chalcopyrite ZnGeAs2 was studied in PBE0, where its bulk modulus equals 70 GPa. Hf2SnC MAX phase was studied in r2SCANh, where its lattice constant a equals 3.314 Å and its lattice constant c equals 14.510 Å. Experimentally, Hf2SnC (P63/mmc) has a = 3.32, c = 14.38 Å (MAX phase). cubic KCoF3 was studied in r2SCAN+U (remark: in its own antiferromagnetic order), where its net moment equals 0.00 μB/atom. Within r2SCANh, LiSrAl3N4 (P-1) is found to have a calculated band gap of 4.14 eV. In experiments on it, the optical gap is 4.7 eV.